Simulation summary

MS-B86bl gives a Bi_{Ge} center in iron germanide Fe3Ge (space group Pm-3m) (1 in every 8 substituted) (remark: doubtful: it includes the strain energy of another functional's geometry) a substitution energy of 2.83 eV.
MS-B86bl gives a Ga_{Mg} center in wolframite-type magnesium molybdate (1 in every 4 substituted) (remark: doubtful: it includes the strain energy of another functional's geometry) a substitution energy of 3.15 eV.
PET-OMAD-S (machine-learned potential) gives an Au_{Zn} center in La-Pt-Zn compound La2Pt3Zn2 (space group P21/m) (1 in every 8 substituted) a substitution energy of 0.24 eV.
DFT-PBEsol predicts that a Cr_{Fe} center in manganese iron boride Mn3FeB4 (space group Pm) (1 in every 4 substituted) has a substitution energy of 0.24 eV.
r2SCAN+SOC predicts that a Ba_{Sr} center in strontium platinum palladium arsenide SrPtPd2As (space group C2/m) (1 in every 6 substituted) (remark: doubtful: it includes the strain energy of another functional's geometry) has a substitution energy of 0.23 eV.
BEEF-vdW gives a Si_{Au} center in β-Ti3Au (1 in every 8 substituted) a substitution energy of -0.68 eV.
DFT-r2SCAN gives a Sn_{Si} center in La2Fe2GeSi (space group P4mm) (1 in every 4 substituted) a substitution energy of 1.00 eV.
SevenNet-0 (machine-learned potential) predicts that a Pb_{Na} center in sodium hexafluorostannate(IV) (space group P-31m) (1 in every 6 substituted) has a substitution energy of 2.40 eV.
r2SCAN+SOC predicts that Bi substituting for As (site 2 of 3) in Ga4AlP2As3 (space group Imm2) (1 in 15) (remark: doubtful: it includes the strain energy of another functional's geometry) has a substitution energy of 1.74 eV.
BEEF-vdW predicts that a Sn_{Ge} center in GeCu2O4 (space group C2/c) (1 in every 4 substituted) (remark: doubtful: it includes the strain energy of another functional's geometry) has a substitution energy of 0.60 eV.
DFT-r2SCAN gives a Sc_{Cu} center (site 1 of 2) in famatinite-type Cu3AsSe4 (1 in every 12 substituted) a substitution energy of -2.56 eV.
MS-B86bl predicts that Pb substituting for Y in rock-salt YN (space group Fm-3m) (1 in 16) (remark: doubtful: it includes the strain energy of another functional's geometry) has a substitution energy of 5.83 eV.
optB88-vdW predicts that a Sn_{Mg} center in Mg-W-Rh compound Mg2WRh3 (space group P4/mmm) (1 in every 8 substituted) (remark: doubtful: it includes the strain energy of another functional's geometry) has a substitution energy of 0.09 eV.
DFT-r2SCAN predicts that Zn substituting for Sn in U2Ru2Sn (space group P4/mbm) (1 in 6) has a substitution energy of 0.76 eV.
DFT-HSE06 predicts that a Ga_{Si} center in Zr3Pd4Ge2Si2 (space group C2/m) (1 in every 6 substituted) (remark: doubtful: it includes the strain energy of another functional's geometry) has a substitution energy of 0.42 eV.
N12 predicts that a Ta_{Zn} center in zinc telluride (space group P6422) (1 in every 12 substituted) (remark: doubtful) has a substitution energy of 2.46 eV.
PET-OMAD-S (machine-learned potential) gives a Hf_{Nb} center in niobium(II) sulfide (space group P3m1) (1 in every 18 substituted) a substitution energy of -0.97 eV.
vdW-DF-cx gives a Ga_{Zn} center (site 2 of 3) in Sr-Zn-In-Al compound Sr2Zn4InAl3 (space group C222) (1 in every 12 substituted) (remark: doubtful: it includes the strain energy of another functional's geometry) a substitution energy of -0.40 eV.
DFT-r2SCAN predicts that a Si_{Al} center (site 2 of 2) in ordered In0.6Al0.4Sb (space group R3m) (1 in every 8 substituted) has a substitution energy of 1.69 eV.
rMS-RPBEl predicts that a Zn_{Al} center in V-Mo-Al compound V4MoAl (space group P4/mmm) (1 in every 4 substituted) (remark: doubtful: it includes the strain energy of another functional's geometry) has a substitution energy of 0.50 eV.
DFT-r2SCAN predicts that a P_{As} center in K3BAs2 (space group C2/c) (1 in every 8 substituted) has a substitution energy of -0.12 eV.
DFT-HSE06 predicts that a Mn_{Ag} center in lanthanum silver oxide LaAgO (space group P4/nmm) (1 in every 8 substituted) (remark: doubtful: it includes the strain energy of another functional's geometry) has a substitution energy of 0.84 eV.
r2SCAN-L predicts that Pb substituting for Ag in Mg3Ag2Ga9 (space group C2/m) (1 in 4) (remark: doubtful: it includes the strain energy of another functional's geometry) has a substitution energy of 1.21 eV.
DFT (LDA) gives a La_{Y} center in tetragonal yttrium dicarbide (space group I4/mmm) (1 in every 8 substituted) (remark: doubtful: it includes the strain energy of another functional's geometry) a substitution energy of 0.63 eV.